First-principles data

Au2YbSi2(100) surface (I4/mmm), d_slab = 6.4 Å by SG4 -> work function 4.24 eV
face-centered cubic gold(10-10) surface, d_slab = 11.1 Å by GGA-PBEsol -> work function 5.20 eV [observed: Au (Fm-3m): work function = 5.3 eV (approximate value)]
YbAl2Ge2, (0001) film, about 14 Å thick, with Cd for the outermost Al by HSE06 -> work function 4.23 eV
SnGe8C (R3m), (11-20) surface, 5.9 Å film by r²SCAN -> work function 4.49 eV